DFT results

Compound & System & Method & Remark & Transition level above valence band of InP (0/-2) [eV] & Transition level above valence band of InP (-1/-2) [eV] \\
\hline
In dangling bond (backed by two P and one O) with Si in place of the In near the interface of Al2O3 on In-terminated InP(001) & depth 0.4 Å in InP from interface 1, upper cation-terminated InP(001)/Al2O3 interface & HISS & one site in one model; one charge is only metastable; the defect moves or rebonds away from this site; a nearby site is lower; a lower state of another sort isn't counted; the same calculation in HSE06 missed its lab check & 2.62 & 2.16 \\